We ran DFT-PBEsol on the Cᵢ–V_Al pair in hexagonal Zr₄Al₃ (space group No. 191) (in a hole beside the vacant site) (remark: not checked against measurements) and found that its formation energy relative to that of off-center C on Al's site is 0.03 eV, its ΔE_f relative to the most stable C site (Zr-rich limit set by E_f = 0 for a native defect) is 0.69 eV, its ΔE_f relative to the most stable C site (Al-rich limit set by E_f = 0 for a native defect) is 2.28 eV and its defect formation energy relative to the lowest-energy C site, with chemical potentials halfway between their extremes is 1.49 eV.